Calculated properties

PET-OMAD-S (machine-learned potential) run on Ag2HfTa5 (P-4m2) finished: bulk modulus B = 168 GPa
r²SCAN+rVV10 run on cubic Hf3N4 (I-43d), Sb substituting for Hf, 1 in 12 (remark: doubtful: it includes the strain energy of another functional's geometry) finished: substitution energy E_sub = 7.76 eV
GGA-PBEsol run on Al4As3Ga2N3 (P3m1) finished: density of states within about 0.4 eV of the Fermi energy = 0.108 states/eV per atom
DFT-LDA run on AgCo4Se8 (I-4m2), neutral native Se interstitial, 26-atom cell finished: density of states within about 0.4 eV of the Fermi energy = 0.592 states/eV per atom